Simulation summary

When Cd6S3Se2Te (P3m1, trigonal) is calculated with HISS, the calculated band gap is 1.1 eV.
We ran GGA-PBEsol on CuSiAsS (R3m) (remark: doubtful) and found that its lattice thermal conductivity (κ_xx + κ_yy + κ_zz)/3 at 300 K is 17.37 W/m·K, its c-axis lattice thermal conductivity at 300 K is 13.68 W/m·K and its isotopically pure lattice thermal conductivity κ_pure at 300 K, averaged over x, y and z is 17.57 W/m·K.
When In2Ga2Se3Te (Cm, monoclinic) is calculated with SevenNet-0+D3(BJ) (machine-learned potential), the formation enthalpy is -0.5 eV atom⁻¹.
We ran GGA-PBEsol on KRb2Nb3O9 (P3m1) and found that its formation enthalpy is -2.6 eV atom⁻¹.